Calculated properties

trigonal HgPt17S36 (P-3m1)
functional: HSE06+D3
volume: 17 Å³/atom

Yb5(PO4)3(OH) (P63)
functional: the free ion's multiplets
free f ion's effective moment at 300 K: 0.00 μB

(0001)-oriented trigonal Ti12Ta8PdPt2Au9C16 surface (P-3m1), slab: large
functional: the study of adsorption in BEEF-vdW (on RPBE's structures)
spread of the adsorption energy of H over BEEF-vdW's ensemble: 0.13 eV
spread of the adsorption energy of OH over BEEF-vdW's ensemble: 0.16 eV
spread of the adsorption energy of H less that of OH over BEEF-vdW's ensemble: 0.14 eV

NbRuGe (Pnma)
functional: DFT-r2SCAN
bulk modulus: 219 GPa